Calculated properties

Sm₃GaS₆ (Cmc2₁, orthorhombic) by hybrid DFT (HSE06) (remark: 4f levels left out) → calculated band-gap energy 2.95 eV
Ag₂ZnGa (Fm-3m, cubic) by r2SCAN, with independent particles → k_film(248 nm) 1.90, thin-film refractive index (n) at λ = 248 nm 0.72
CaLaGa₃OS₆ (P2₁, monoclinic) by r2SCAN+rVV10 → atomic volume 21.7 Å³/atom
PbNiO3 (R3c) by DFT (r2SCAN) → net magnetization 0.00 μB/atom